DFT results

| crystal | space group | system | functional | remark | result |
|---|---|---|---|---|---|
| Sn3GeSi2 | P-1 | - | PET-MAD-S 1.6 (machine-learned potential) | - | ΔE_f 0.11 eV atom⁻¹ |
| Ba2AuO4 | I4/mmm | - | SevenNet-l3i5 (machine-learned potential) | without LO-TO splitting | ω_max(Γ) 450 cm^-1 |
| Nb3MoRu2 | Cmmm | +1.5% biaxial strain in the (001) plane | PET-MAD-S 1.6 (machine-learned potential) | - | minimum optical phonon frequency ω_min at the Γ point (imaginary modes negative) 109.7 cm^-1 |
| wurtzite ZnS | P63mc | +2.25% uniaxial strain along [1-100], other dimensions held | DFT (r2SCAN) | - | strain energy per atom 3.664 meV/atom; uniaxial stress (tension positive) 2.804 GPa |